DFT results

DFT-PBEsol predicts that cubic KCdF3 (on the lattice of RbCdF3) has a theoretical energy band gap of 2.9 eV.